amorphous oxide of In and Ga in the atomic ratio 1:1, O atom (bonded to 3 In and 1 Ga; 3.72 Å from the defect) at an O vacancy holding one H (charge -1; as H on metal; the missing O was bonded to 2 In and 2 Ga; nearest metals Ga at 2.3 Å, In at 2.3 Å, Ga at 2.5 Å, In at 2.7 Å and Ga at 2.8 Å) by r²SCAN (remark: such values missed their lab check; a learned potential made the glass; it may ionize in a larger cell; metals trap two of the electrons, and in HSE06 such forms are almost never as stable as charge +1) -> ¹⁷O quadrupole coupling constant (C_Q) 2.41 MHz, electric-field-gradient (EFG) asymmetry η 0.48
In-Ga-Zn oxide (amorphous, 5:1:6 metal atomic ratio), O atom (bonded to 4 Zn at 1.88 to 2.26 Å), defect-free, quenched sample 5 by HSE06 on r²SCAN geometries (remark: such values missed their lab check; a learned potential made the glass) -> ¹⁷O quadrupole coupling constant (C_Q) 2.49 MHz
amorphous oxide of Ga and Zn in the atomic ratio 1:5, O atom (neighbours Zn at 1.98 Å (which has 4 O), Zn at 1.98 Å (4 O), Zn at 2.00 Å (4 O), Zn at 2.04 Å (4 O); 2.73 Å from the defect) at an O vacancy holding one H (charge +1; as H on metal; the missing O was bonded to 5 Zn; nearest metals Zn at 1.9 Å, Zn at 2.3 Å, Zn at 2.3 Å, Zn at 2.4 Å and Zn at 2.7 Å) by LAK on r²SCAN geometries (remark: such values missed their lab check; a learned potential made the glass) -> ¹⁷O quadrupole coupling constant (C_Q) -2.94 MHz, electric-field-gradient (EFG) asymmetry η 0.48
In-Ga-Zn oxide (amorphous, 3:1:1 metal atomic ratio), O atom (bonded to 3 In and 1 Ga at 1.86 to 2.65 Å), defect-free, quenched sample 6 by r²SCAN (remark: such values missed their lab check; a learned potential made the glass; the sign means little, as η is near 1) -> ¹⁷O quadrupole coupling constant (C_Q) 2.21 MHz, electric-field-gradient (EFG) asymmetry η 0.98
amorphous oxide of Ga and Zn in the atomic ratio 5:1, O atom (bonded to 1 Ga and 2 Zn; 3.49 Å from the defect) at an O vacancy holding one H (charge +1; as H on metal; the missing O was bonded to 3 Ga; nearest metals Ga at 1.9 Å, Ga at 2.0 Å, Ga at 2.3 Å, Ga at 3.4 Å and Ga at 3.4 Å) by HSE06 on r²SCAN geometries (remark: such values missed their lab check; a learned potential made the glass) -> ¹⁷O quadrupole coupling constant (C_Q) 5.44 MHz
amorphous Ga2O3 (a-Ga2O3), O atom (bonded to 3 Ga at 1.87 to 1.96 Å), defect-free, quenched sample 5 by HSE06 on r²SCAN geometries (remark: such values missed their lab check; a learned potential made the glass) -> ¹⁷O quadrupole coupling constant (C_Q) 5.40 MHz
amorphous oxide of In and Ga in the atomic ratio 1:5, O atom (bonded to 3 Ga; 3.85 Å from the defect) at interstitial H (charge -1; as a hydroxyl; nearest metals Ga at 2.4 Å, In at 2.6 Å, Ga at 2.6 Å, Ga at 2.9 Å and In at 3.2 Å) by r²SCAN (remark: such values missed their lab check; a learned potential made the glass; metals trap two of the electrons, and in HSE06 such forms are almost never as stable as charge +1; includes a lasting rearrangement of the glass) -> ¹⁷O quadrupole coupling constant (C_Q) 6.78 MHz, electric-field-gradient (EFG) asymmetry η 0.39
amorphous oxide of In and Zn in the atomic ratio 1:1, O atom (of a hydroxyl; neighbours Zn at 2.01 Å (which has 4 O), Zn at 2.07 Å (5 O), In at 2.48 Å (5 O); H at 0.978 Å; 0.98 Å from the defect) at interstitial H (charge -1; as a hydroxyl; nearest metals Zn at 2.4 Å, Zn at 2.5 Å, Zn at 2.8 Å, Zn at 2.8 Å and Zn at 2.8 Å) by LAK on r²SCAN geometries (remark: such values missed their lab check; a learned potential made the glass; it may ionize in a larger cell; metals trap two of the electrons, and in HSE06 such forms are almost never as stable as charge +1) -> ¹⁷O quadrupole coupling constant (C_Q) -5.80 MHz, electric-field-gradient (EFG) asymmetry η 0.13